{"formula": "one Si atom on free-standing graphene with a single C vacancy whose 3 rim atoms are replaced by N", "xc": "rev-vdW-DF2 on r2SCAN+rVV10 geometries", "remark": "barely checked against measurements", "adsorption energy at the most favorable site (isolated-atom reference, positive if exothermic) [eV]": 6.73, "ΔE vs a pristine-sheet adatom (deepest site) [eV]": -6.04}
{"formula": "t-HfO2 (101) slab in vacuum (P42/nmc, 6 cation layers)", "case": "indexed on a 3.6 × 3.6 × 5.2 Å cell, bare, doped with 1 Al for Hf and 1 F for O per 45 Å² cell, dopants in the middle layers", "xc": "r2SCAN+rVV10", "remark": "not checked against measurements; the doped film is only metastable", "dopant-induced mean bond-vector change of cation layer 1 (counted from each surface and averaged over both faces) [angstrom]": 0.16, "dopant-induced mean bond-vector change of cation layer 2 (counted from each surface and averaged over both faces) [angstrom]": 0.17, "dopant-induced mean bond-vector change of cation layer 3 (counted from each surface and averaged over both faces) [angstrom]": 0.22}
{"formula": "Zn4SeS3", "sg": "P-43m, No. 215", "case": "zinc-site barium, an ordered alloy", "xc": "DD-RSH-CAM", "photoluminescence linewidth at 300 K for recombination of a conduction-band electron with the defect in charge state +1 [eV]": 0.46}
{"formula": "second transition state in the aqueous cleavage of the B-O bond of B(OH)2-OSi(OH)3 (a cluster model of borosilicate glass) by OH⁻", "case": "2 further explicit waters, etchant at 1 mol/L, associative path; at this point: 2 H transfers", "xc": "ωB97M-V/SMD//B3LYP-D4", "Wiberg bond index of the B–O bond to the leaving group": 0.78, "IAO charge on the central B atom [e]": 0.89, "intrinsic atomic orbital (IAO) charge of the departing oxygen [e]": -0.93}
{"formula": "iridium", "sg": "Fm-3m, No. 225", "case": "vanadium atoms randomly occupying iridium lattice sites, 12.0 per 100 lattice sites, atoms at rest, averaged over directions", "xc": "PBEsol + Kubo-Greenwood", "remark": "spin-orbit coupling, which is left out, would probably raise it", "electrical resistivity in the T → 0 limit [μΩ cm]": 29.0, "residual resistivity per unit defect concentration [μΩ cm per % of sites]": 2.4}
{"formula": "Re", "sg": "P63/mmc", "case": "free-standing 0.22 nm thick (0001) film, 1 atomic layer", "xc": "PBEsol on rescaled r2SCAN geometries", "remark": "this method missed its lab check on elements' work functions; the relaxation wasn't fully converged", "work function [eV]": 5.80}
{"formula": "clean InP(110)", "case": "reaction CBr4(g) → CBr3* + Br* (dissociative adsorption; CBr3 goes to the P atom and Br to the In atom) at two top atoms that face each other across a trough (bare In and bare P), 1.47 nm² cell", "xc": "rev-vdW-DF2//r2SCAN+rVV10", "remark": "not checked against measurements", "adsorption energy of the reactant before it reacts (negative values mean binding) [eV]": -0.66, "product energy referenced to the separated reactants, at the energetically preferred site found [eV]": -1.85}
{"formula": "gas-phase reaction Ir(hfac)(CO) + CH3CH2I → Ir(C2H5)(hfac)I(CO)", "case": "hfac: hexafluoroacetylacetonate", "xc": "r2SCAN-D4//ωB97X-D3(BJ)", "remark": "the same calculation in ωB97M-V missed its lab check on transition metals' reaction enthalpies", "molar reaction enthalpy ΔrH at T = 298 K [kJ mol⁻¹]": -248.2}
{"formula": "amorphous In-Ga-Zn oxide (In:Ga:Zn = 2:3:1)", "case": "O atom (bonded to 1 In, 2 Ga and 1 Zn at 1.88 to 2.32 Å), defect-free, quenched sample 8", "xc": "LAK on r2SCAN geometries", "remark": "such values missed their lab check; a learned potential made the glass", "C_Q (e²qQ/h) of ¹⁷O [MHz]": 2.30}
{"formula": "Si(100)-(2×1) with one NH2 and one H coadsorbed on each dimer in a non-alternating arrangement along the row", "case": "C atom (in CHF2; bonded to H and 2 F, and to N of the surface) of reacted CF2 (turned into CHF2 (with H from the slab, on N)), coverage 0.85 per nm²", "xc": "r2SCAN+rVV10", "remark": "other products may be lower", "bonded C–H distance [angstrom]": 1.09, "min. C-F bond distance [angstrom]": 1.37, "largest bond length d(C–F) [angstrom]": 1.40, "carbon–nitrogen bond distance to the surface [angstrom]": 1.38, "perpendicular height above the outermost heavy atom of the adsorbate-free substrate [angstrom]": 1.1}
{"formula": "reaction Mo(C6H6)(CO)3* → Mo(cyclo[CCHCHCHCHCH])(CO)3* + H* on Mo(110) precovered with 11.4 H per nm²", "case": "1.75 nm² cell", "xc": "RPBE//rev-vdW-DF2", "remark": "the barrier may be too high, as the path starts above the reactants' lowest state", "activation barrier relative to the adsorbed reactant [eV]": 2.41, "apparent activation barrier, referenced to the gas-phase reactant [eV]": 0.65}
{"formula": "a-GaZnO (Ga:Zn = 1:1)", "case": "Ga atom (bonded to 4 O; 3.39 Å from the defect) at interstitial H (charge -1; as H on metal; nearest metals Zn at 1.6 Å, Zn at 1.8 Å, Ga at 2.8 Å, Zn at 2.9 Å and Zn at 2.9 Å)", "xc": "r2SCAN", "remark": "not checked against measurements; a learned potential made the glass; usually not the lowest form at this charge; without the cell's charged background, about 0.2 eV higher per unit of positive charge; with the core hole its sign may differ", "Ga 1s XPS binding energy shift (initial-state approximation) referenced to the mean of all Ga sites in the defect-free film [eV]": -0.24, "initial-state Ga 1s core-level binding energy shift relative to the same atom in the defect-free structure [eV]": -0.07}
{"formula": "Al7ScN8", "sg": "Cm, No. 8", "case": "scandium-site erbium, an ordered alloy", "xc": "HSE06", "remark": "the host's gap may be too narrow; 4f levels left out", "E(+1/0) - E_VBM [eV]": 0.45, "E_CBM - E(+1/0) [eV]": 4.90}
{"formula": "Ge dangling bond (backed by three O) after H addition, near the GeO2/Ge(111) interface", "case": "5.9 Å into the amorphous GeO2 from interface 2", "xc": "HSE06", "remark": "one site in one model; a lower structure may be missing; not checked against measurements", "Eb (>0 bound) vs. interstitial H at 4.7 Å in a-GeO2, EF = E_CBM(Ge) [eV]": 1.51}
{"formula": "gaseous SbH2(NEt2)", "case": "name: (diethylamido)dihydridoantimony", "xc": "binary-encounter-Bethe (BEB) theory on Hartree-Fock orbitals with an ωB97M-V threshold", "remark": "not checked against measurements", "Maxwell-averaged electron ionisation rate coefficient ⟨σv⟩ at Te = 2 eV [m³/s]": 7.5e-16, "Maxwell-averaged electron ionisation rate coefficient ⟨σv⟩ at Te = 3 eV [m³/s]": 4.8e-15, "Maxwell-averaged electron ionisation rate coefficient ⟨σv⟩ at Te = 5 eV [m³/s]": 2.8e-14, "Maxwell-averaged electron ionisation rate coefficient ⟨σv⟩ at Te = 10 eV [m³/s]": 1.3e-13}
{"formula": "amorphous Al3O3N network", "case": "reaction Al-N + NH3 → Al-NH2 + H-N of one molecule with one Al-N bond, at one 2.04 Å bond picked as typical, with the attacked Al bonded to 4 O and 1 N, and the leaving N to 4 Al at angles of 108°, 117° and 124° to the bond, in the product", "xc": "r2SCAN+rVV10", "remark": "a learned potential made the glass; other bonds change too; the molecule splits at another bond first", "net atomic charge on the attacked Al (Bader) [e]": 2.48, "net atomic charge of the leaving N from Bader analysis [e]": -1.94, "QTAIM charge of the molecule's N atom [e]": -1.68, "atoms-in-molecules (AIM) net charge of the transferred hydrogen [e]": 0.34}